Simulation summary

We ran r2SCAN+U on monoclinic Na2CeScCl8 in P2/m and found that its heat of formation is -2.37 eV atom⁻¹. We ran r²SCAN on monoclinic KNpO4 in P2_1/c and found that its heat of formation is -2.61 eV atom⁻¹. When trigonal K3TlMn2Br8 in P-3m1 is calculated with r2SCAN+U+rVV10, the heat of formation is -1.42 eV atom⁻¹. We ran r²SCAN on hexagonal Dy3BeCrS7 in P6_3 and found that its heat of formation is -1.89 eV atom⁻¹.